ScIr2Ga4 (space group R-3m) by r2SCAN => bulk elastic modulus 155 GPa